First-principles data

With r2SCAN, we obtain for L12 Ni$_{3}$In a root-mean-square band velocity at E$_{F}$ of 3.93 10⁵ m/s, an ω$_{p}$ (E ∥ a) of 4.52 eV, a b-axis plasma frequency of 4.52 eV and a Drude plasma frequency for E ∥ c of 4.52 eV.
With PBEsol, we obtain for the (021) surface of Hf3Co [Cmcm] (no spin) a surface energy σ of 2.15 J/m².
Experimentally, ZnSiAs2 (I-42d) has a band gap of 1.74 eV. With DD-RSH-CAM with spin-orbit coupling, we obtain for chalcopyrite ZnSiAs$_{2}$ a calculated bandgap energy of 1.70 eV.
Calculations on the (210) surface of Cd4MnTe5 [I-4] with r2SCAN+rVV10 yield a valence band maximum below the vacuum level of 5.55 eV.
Calculations on Pd$_{4}$Sn$_{3}$ [I4/mmm, #139] with r2SCAN yield a ρ of 10.35 g/cm^3, an energy above the convex hull of competing phases of 124 meV/atom, an atomization energy per atom of 4.13 eV/atom and a Fermi-level density of states of 0.34 per eV per atom.
With r2SCAN+U, we obtain for a neutral O monovacancy in Co$_{2}$AlO$_{4}$ [Imma, #74] a change in total cell magnetization due to one vacancy of 0.00 μ_B.
Calculations on LiNbF$_{6}$ [R-3, #148] with r2SCAN+rVV10, averaged at 300 K yield a direction-averaged hole mass of 15.83 m_e.
Calculations on Cu$_{2}$HgGeTeSe$_{3}$ [Cm, #8] with HSE06 yield a calculated smallest direct gap of 0.46 eV.
With r2SCAN+rVV10, we obtain for Ni$_{4}$Sb$_{3}$Te$_{5}$ [R3, #146] (remark: with most of the surface rearranged) an equilibrium crystal shape (ECS) elongation of 1, a flatness of the crystal's equilibrium form of 1.06, a surface area fraction of the dominant form on the equilibrium crystal shape of 45 %, a mean specific surface energy of the Wulff polyhedron of 0.667 J/m², an energy of formation of a 5 nm nanocrystal of -0.096 eV/atom and an equilibrium morphology sphericity of 0.94.
Calculations on BaCu$_{2}$SnSe$_{4}$ [Ama2, #40] with the study of doping limits (r2SCAN+rVV10, against HSE06's band edges) yield an n-type Fermi-level limit below E$_{C}$ of 0.51 eV, a p-type Fermi-level pinning energy above the valence-band maximum of 0.20 eV and a higher of the two doping limits, each measured into the gap from its band edge of 0.51 eV.
With r2SCAN, against HSE06's band edges, we obtain for In on Mg's site in MgF2 [Pa-3] a position of the defect's donor level below E$_{CBM}$ of 2.58 eV, an acceptor level above the VBM of 6.91 eV, a deepest defect transition level, from the nearer of the VBM and CBM of 2.58 eV, a defect PL peak position of 4.62 eV and a classical energy barrier to non-radiative capture at the defect of 2.44 eV.
Calculations on ScInSe$_{3}$ [R3m, #160] with r2SCAN+rVV10 yield a ρ of 4.98 g/cm^3, an energy above the convex hull of competing phases of 23 meV/atom and an atomization energy per atom of 4.30 eV/atom.
Calculations on LiSrIn$_{4}$ [Immm, #71] with r2SCAN+rVV10 yield a G-modulus of 25 GPa and an E of 62 GPa.
Calculations on Hf$_{2}$O [Pnnm, #58] with r2SCAN yield a cell volume per atom of 15.2 Å³/atom.
Calculations on Zr$_{10}$Sn$_{3}$Bi$_{3}$ [P-62m, #189] with r2SCAN+rVV10 yield a magnetization M of 0.00 μB per atom.
With RPBE, we obtain for Ca$_{2}$Ni$_{12}$As$_{7}$ (10-10) [P-6, #174] (remark: on the NiAs side of (10−10), next to Ca and Ni) a RPBE dissociative adsorption energy of H$_{2}$ (adjacent fragments) of -0.05 eV.
With the study of doping limits (r2SCAN+rVV10, against HSE06's band edges), we obtain for CuIn$_{3}$Sb$_{2}$Te$_{2}$ [P-4m2, #115] an n-type Fermi-level limit below E$_{C}$ of -0.18 eV.
With r2SCAN, we obtain for HgInGaS$_{4}$ [I-4, #82] a G-modulus of 18 GPa and an E of 46 GPa.
With r2SCAN, we obtain for Zr$_{4}$ZnSi (111) [P4/mcc, #124] a work function of 3.49 eV.
Calculations on AgC$_{2}$S$_{2}$O$_{6}$F$_{6}$ [P-1, #2] with r2SCAN+rVV10 yield a G-modulus of 7 GPa and an E of 19 GPa.
Calculations on the (10-1) surface of pseudowollastonite-type SrGeO3 [C2/c] with r2SCAN yield a valence band maximum below the vacuum level of 6.63 eV.
Calculations on Cd2Sb2O7 [Fd-3m] with r2SCAN yield a magnetization M of 0.00 μB per atom.
Calculations on KCr$_{3}$S$_{5}$ [C2/m, #12] with r2SCAN+rVV10, with faces that a learned potential relaxed and DFT didn't yield a formation energy of a 5 nm nanoparticle from MLIP-relaxed slabs (no DFT relaxation) of -1.075 eV/atom.
Calculations on V$_{3}$Si$_{2}$O$_{8}$ [P2$_{1}$/c, #14] with r2SCAN+rVV10 (remark: the magnetic order is undecided) yield a maximum local moment m$_{max}$ of 1.89 μ_B, a saturation magnetization of 0.58 T and a lowest energy among non-FM spin configurations, referenced to FM of 0.0 meV per magnetic atom.
With DD-RSH-CAM, we obtain for MgGa$_{2}$SnN$_{4}$ [Pc, #7] a bandgap calculated with the DD-RSH-CAM functional of 3.01 eV.
Calculations on Sc$_{3}$SiS$_{2}$ (010) [Immm, #71] with r2SCAN yield a surface energy σ of 0.75 J/m².
Calculations on AgPS (100) [Pnma, #62] with r2SCAN+rVV10 yield a valence band maximum below the vacuum level of 4.67 eV.
With r2SCAN, we obtain for interstitial C in antifluorite Mg2Ge [Fm-3m] (remark: may include the filling of a band) a C–host binding energy for a single guest atom of -3.22 eV.
With r2SCAN+rVV10, we obtain for YTaGe [P4/nmm, #129] a magnetization M of 0.22 μB per atom.
Calculations on Cd$_{2}$ZnSe$_{3}$ (22-1) [Cc, #9] with r2SCAN+rVV10 yield a surface energy σ of 0.62 J/m².
Calculations on Pd$_{13}$Se$_{2}$ (010) [P-1, #2] (slab: large) with RPBE yield a RPBE-calculated sulfur adsorption energy ΔE_S* of -1.50 eV.
Calculations on fergusonite SmNbO$_{4}$ (010) with the study of adsorption in HSE06+D4 (starting from r2SCAN's structures) yield a HSE06-D4 adsorption energy of OH of 2.099 eV.